DFT results

Compound; Symmetry; Method; Mean electron mass [m_e]
triclinic C₈H₂₄N₄O₂₀P₄; P1̄, no. 2; r2SCAN+rVV10; 17.00
Rb2LiAl3H12; R-3m; r²SCAN; 0.50
orthorhombic BaGdAuTe₃; Cmcm, no. 63; r2SCAN+rVV10; 0.68
hexagonal CsUPo₂; P6₃/mmc, no. 194; r2SCAN+rVV10; 0.40
Cs2KTl3F6; C2/m; r²SCAN; 0.98
triclinic C₁₈H₂₈N₂Si₂; P1̄, no. 2; r2SCAN+rVV10; 7.20
orthorhombic Fr₅HCl₄; Immm, no. 71; r2SCAN+rVV10; 0.68
triclinic KCu₂AsS₃; P1̄, no. 2; r²SCAN; 1.70